Simulation summary

K2LiNbO4 [P21]
functional: r²SCAN, static, by perturbation theory
powder-averaged static SHG coefficient: 1.95 pm/V
maximum static SHG coefficient for parallel polarizations: 2.74 pm/V